Simulation summary

crystal  space group  theory  remark  result
FeMg₂O₃  C2/m  r2SCAN+U  the magnetic order is undecided  max. atomic moment 3.49 μB; saturation magnetisation μ_0M_s 0.81 T; FM stabilisation energy against the most favourable competing order 0.0 meV per magnetic atom
CoHf₃Pt₂Se₁₂  P3̄1m  r2SCAN+rVV10  -  calculated E_gap 0.00 eV